First-principles data

AcO$_{3}$Tl (space group P2$_{1}$/m, no. 11) | r2SCAN meta-GGA | shear modulus: 33 GPa | E-modulus: 87 GPa
Ca$_{2}$O$_{8}$Ti$_{3}$ (space group C2/m, no. 12) | r2SCAN+rVV10 | bulk modulus B: 144 GPa
AuBeCuGeTe$_{4}$ (space group I$\bar{4}$, no. 82), temperature: 600, bands: hse06, carriers: electrons, doping: 19 | phonons at Γ and the response to a field (r2SCAN+rVV10) | static dielectric constant ε$_{s}$ (AMSET input): 16.9 | effective POP energy: 21 meV
ordered LiGa$_{1.5}$Al$_{0.5}$AsTe$_{2}$ (space group Cm, no. 8) | r2SCAN meta-GGA | volumetric mass density: 4.63 g/cm^3 | E$_{hull}$ (compound itself excluded from the hull): 37 meV per atom | atomization energy per atom: 3.15 eV per atom